BLYP predicts that monoclinic ordered ScAl0.5In1.5Te4 in C2/m (remark: doubtful: it includes the strain energy of another functional's geometry) has a ΔH_mix relative to ScIn2Te4 (Imma) and ScAl2Te4 (Imma) of -6.865 meV/atom.